Computed values

According to DFT-LDA, Sc4Pb2BaO9 (R-3m) (remark: doubtful: it includes the strain energy of another functional's geometry) has an energy of mixing from Ba3Sc4O9 and Pb3Sc4O9 in the R-3m structure of -29.22 meV/atom.